Simulation summary

Compound  Symmetry  Theory  Result
CeTiGe  P4/nmm, #129  DFT (r2SCAN)  absorption cross section per unit volume of a small sphere in water from 400 to 700 nm 15 μm²/μm³; absorption cross section per unit volume of a small sphere in water from 700 to 1350 nm 5.4 μm²/μm³
CaInGaO4  Cmcm, #63  r2SCAN shifted to the HSE06 gap  na(589 nm) 1.85; refractive index for 589 nm light polarised parallel to the b-axis 1.92; refractive index n in the crystallographic c direction at λ = 589 nm 1.94
Ca4GeS5  I4, #79  hybrid DFT (HSE06)  calculated smallest direct band-gap energy Eg,dir 3.36 eV; calculated Eg (with SOC) 2.93 eV
CuHgSI  Pna21, #33  r2SCAN+rVV10 shifted to the HSE06 gap  calculated absorption threshold measured from the band-gap energy 0.07 eV; threshold energy for direct absorption of 10 per micrometer 2.66 eV; α_dir(589 nm) 3.5 per μm; maximum theoretical PV efficiency for a 0.5-micrometer-thick absorber (direct absorption only) 24.8 %
PtCu5Zn6  Cmmm, #65  DFT (r2SCAN)  electronic density of states at the Fermi level N(EF) 0.26 per eV per atom
Cs3Zr7BCl20  R-3c  r2SCAN+rVV10  energy above hull (E_hull) 1 meV atom⁻¹; atomization energy per atom 4.71 eV atom⁻¹; ρ_calc 3.64 g/cm³
La3Pd2Pt  Cmmm, #65  DFT (r2SCAN)  absorption cross section per unit volume of a small sphere in water from 400 to 700 nm 18 μm²/μm³; absorption cross section per unit volume of a small sphere in water from 700 to 1350 nm 9.9 μm²/μm³
ZnCoPuO6  P-31c, #163  r2SCAN+U  mean Bader atomic volume of zinc 8.9 Å^3; mean Bader atomic volume of cobalt 7.1 Å^3; mean Bader atomic volume of plutonium 12.9 Å^3; mean Bader atomic volume of oxygen 11.6 Å^3
Ti3Nb2Rh2  I4/mmm  DFT (r2SCAN)  titanium 3d occupation number per atom 2.8; band center ε_3d − EF of occupied Ti states -2.07 eV; niobium 4d occupation number per atom 4.4; band center ε_4d − EF of occupied Nb states -1.73 eV; rhodium 4d occupation number per atom 8.3; band center ε_4d − EF of occupied Rh states -3.35 eV
SrPu4O12  C2/m  DFT (r2SCAN)  magnetic moment 0.00 Bohr magnetons per atom
SrMg3GeN4  Cm, #8  DFT (r2SCAN)  energy above hull (E_hull) 66 meV atom⁻¹; atomization energy per atom 4.16 eV atom⁻¹; ρ_calc 4.07 g/cm³
C26H22N2O10S2  P-1, #2  r2SCAN+rVV10 shifted to the HSE06 gap  threshold energy for direct absorption of 1 per micrometer 3.37 eV; calculated absorption threshold measured from the band-gap energy 0.05 eV; threshold energy for direct absorption of 10 per micrometer 3.37 eV; α_dir(589 nm) 0.00 per μm; maximum theoretical PV efficiency for a 0.5-micrometer-thick absorber (direct absorption only) 1.8 %
BaAgSbSe3  C2/c, #15  r2SCAN+rVV10  mean Bader atomic volume of silver 22.6 Å^3; mean Bader atomic volume of barium 27.4 Å^3; mean Bader atomic volume of antimony 26.6 Å^3; mean Bader atomic volume of selenium 32.9 Å^3
RuRhSn4  I4/mcm, #140  DFT (r2SCAN)  principal EFG component Vzz at the Sn site -9.60 ×10²¹ V/m²; η of the EFG at Sn 0.65
Ag6TeS2  C2/c, #15  r2SCAN shifted to the HSE06 gap  calculated absorption threshold measured from the band-gap energy 0.24 eV; threshold energy for direct absorption of 10 per micrometer 2.00 eV; α_dir(589 nm) 17 per μm; maximum theoretical PV efficiency for a 0.5-micrometer-thick absorber (direct absorption only) 23.9 %
SrRhCuIn  R3m, #160  DFT (r2SCAN)  indium 5p occupation number per atom 2.6; band center ε_5p − EF of occupied In states -2.59 eV